DFT results

α-cristobalite SiO2(101) with 4.9 single silanols per nm², gain peak (mostly the antisymmetric C-H stretch of CH3 bonded to C) in the infrared difference spectrum (after less before, reacting groups only, field normal to the surface, 20 cm-1 line width) of the step O-H* + Ru(EtCp)(dmpd) → O-Ru(dmpd)* + EtCpH (dmpd = 2,4-dimethylpentadienyl), 1.6 nm² cell by r2SCAN+rVV10 (remark: not checked against measurements; the product may have lower forms) => ΔIIR gained per cell (equal-height single line) 5.6 km/mol
H-saturated Si(100)-2×1 (two H per dimer, one on each Si), gain peak (mostly the B-H stretch of BH bonded to B and Si) in the infrared difference spectrum (after less before, reacting groups only, field normal to the surface, 20 cm-1 line width) of the step Si-H* + B2H6 → Si-B2H5* + H2, in-plane cell area of 1.2 nm² by r2SCAN+rVV10 (remark: not checked against measurements; the product may have lower forms) => ΔIIR gained per cell (equal-height single line) 9.9 km/mol